| Crystal | Space group | Method | Remark | Energy of formation [eV per atom] |
|---|---|---|---|---|
| NaAgZnSnS4 | I-4 | LDA | - | -0.65 |
| HfZrNbS6 | P312 | rVV10 | - | -1.47 |
| FrNa2Cu3P2 | R-3m, No. 166 | r2SCAN | - | -0.38 |
| Os5Ru4As6 | R3, No. 146 | HSE06 | doubtful: it includes the strain energy of another functional's geometry | 0.10 |